Computed values

Calculations on a surface Ru atom (bonded to 9 Ru, and to Ti of the adsorbate; level with the adsorbate-free surface's top heavy atom) beside intact adsorbed TiI4 on clean Ru(0001) (coverage = 0.99/nm2) with r2SCAN+rVV10 (remark: partly dissociated, with a bond stretched by over 18%; at best metastable, as a reacted form is lower) yield a minimum Ru–Ru bond length of 2.60 angstrom, a maximum Ru–Ru bond length of 2.74 angstrom and a substrate–adsorbate bond distance d(Ru–Ti) of 2.15 angstrom.